{"compound": "GeO4Ti", "space_group": "Cmmm", "method": "PBEsol", "energy relative to the I-4m2 structure [meV/atom]": -33.97}